With SevenNet-0 (machine-learned potential), we obtain for Ca2LaNbO6 (calcium lanthanum niobium oxide) (C2/m) (remark: without LO-TO splitting) an ω_max(Γ) of 709 cm^-1.
Calculations on Sc4RhNi2Zn intermetallic (R-3m) with PBEsol (remark: without LO-TO splitting) yield an ω_max(Γ) of 261 cm^-1.
Calculations on Sr2MgAl7 intermetallic (P-4m2) with PBEsol (remark: without LO-TO splitting) yield an ω_max(Γ) of 369 cm^-1.
Calculations on HfTa3Si2Ge2 (Pm) with PET-MAD-S 1.6 (machine-learned potential) (remark: without LO-TO splitting) yield an ω_max(Γ) of 474 cm^-1.
Calculations on Mg3HfTi2Ag6 intermetallic (Cmmm) with MACE-MPA-0 (machine-learned potential) (remark: without LO-TO splitting) yield an ω_max(Γ) of 230 cm^-1.
Calculations on m-HfO2 with PBEsol (remark: without LO-TO splitting) yield an ω_max(Γ) of 768 cm^-1. In experiments on it, the highest zone-centre phonon is 774 cm⁻¹ (monoclinic, highest Raman-active mode, Raman spectroscopy).
Calculations on BaCu4P2 (R-3m) with PET-OMat-S (machine-learned potential) (remark: without LO-TO splitting) yield an ω_max(Γ) of 300 cm^-1.
With GFN1-xTB (tight binding), we obtain for TaW3Se8 (tantalum tungsten selenide) (P-6m2) (remark: without LO-TO splitting) an ω_max(Γ) of 308 cm^-1.
With SevenNet-l3i5 (machine-learned potential), we obtain for PdPt3Al8 intermetallic (Pm-3m) (remark: without LO-TO splitting) an ω_max(Γ) of 262 cm^-1.
Calculations on FeTi2Ge2 (iron titanium germanide) (P4/mbm) with SevenNet-0 (machine-learned potential) (remark: without LO-TO splitting) yield an ω_max(Γ) of 274 cm^-1.
Calculations on RhRu6Pt (P-6m2) with PET-OMat-S (machine-learned potential) (remark: without LO-TO splitting) yield an ω_max(Γ) of 233 cm^-1.
Calculations on CaAsO3 (R-3) with SevenNet-l3i5+D3(BJ) (machine-learned potential) (remark: without LO-TO splitting) yield an ω_max(Γ) of 689 cm^-1.
Calculations on ScHfP2 (scandium hafnium phosphide) (R-3m) with MACE-MPA-0 (machine-learned potential) (remark: without LO-TO splitting) yield an ω_max(Γ) of 350 cm^-1.
With MACE-MPA-0 (machine-learned potential), we obtain for Hf3Co2Pt2Si5 (hafnium cobalt platinum silicide) (Pmm2) (remark: without LO-TO splitting) an ω_max(Γ) of 368 cm^-1.
Calculations on ordered Sn0.25Si0.75O2 (C2) with PBEsol (remark: without LO-TO splitting) yield an ω_max(Γ) of 1161 cm^-1.
Calculations on RhMn3Ag2 (Pm) with PET-OMat-S (machine-learned potential) (remark: doubtful; without LO-TO splitting) yield an ω_max(Γ) of 210 cm^-1.